Computed values

At the r2SCAN+U+rVV10 shifted to the HSE06 gap level, monoclinic Ti2KCl6 in C2/m shows a calculated E_onset − Eg of 0.00 eV, a photon energy at which the direct absorption coefficient reaches 10 μm⁻¹ of 1.04 eV and an α_dir(589 nm) of 0.042 per μm.